- initially bare wurtzite ZnO(10-10), after adsorbing 8.9 HF per nm², 1.34 nm² cell: r²SCAN+rVV10 (remark: a rebuilt layer, which a real surface needn't reach) mean Bader charge of added H bonded to 1 O 0.64 e, average H–O bond length of added H bonded to 1 O 0.981 Å
- (Be, Si)-codoped w-AlN with Be on 16.7% and Si on 16.7% of cation sites, zero pressure, one Al32Be8Si8N48 SQS: DFT-HSE06 vL along c at constant D 11.15 km s⁻¹